{"formula": "B-doped Σ9 (114)[1-10] symmetric tilt grain boundary of fcc Ir", "case": "lowest-energy site, one solute atom per 1.25 nm²", "xc": "r2SCAN meta-GGA", "nearest Ir neighbour distance from the B solute [angstrom]": 2.07, "Bader charge of the B solute [e]": 0.41, "volume of the Voronoi polyhedron around the B solute [Å^3]": 10.2}